Simulation summary

crystal	system	method	remark	Fermi level above the 4H-SiC VBM at which charge states 0 and -1 have equal formation energy [eV]
a C dangling bond (backed by three Si, a C adatom over a second-layer C) near the interface of nitrided SiO2 on the polar faces of 4H-SiC	0.4 Å into the amorphous SiO2 from interface 1, the Si face, (0001), of 4H-SiC against nitrided SiO2	r2SCAN	one site in one model; one charge is only metastable; the same calculation in HSE06 missed its lab check	2.77